Ti on Al's site next to interstitial H in wurtzite AlN (P63mc) (charge -1, spin 1/2, about Cs symmetry, nucleus: N with 3 Al at 1.85 to 1.87 Å and 1 Ti at 2.09 Å, 2.09 Å from the atom with the most spin) was studied in HSE06 hybrid DFT, where its net p-electron spin within the atom's projector augmented-wave sphere equals 0.001 electrons.
Cadmium at the gallium position in monoclinic gallium sesquioxide (charge +1, spin 1, on the Ga site with 6 O at a mean 2.00 Å, about Cs symmetry, nucleus: O with 3 Ga at 1.88 to 2.04 Å and 1 Cd at 2.20 Å, 2.78 Å from the atom with the most spin, mean of 2 alike) was studied in HSE06 hybrid DFT, where its net p-electron spin within the atom's projector augmented-wave sphere equals 0.095 electrons.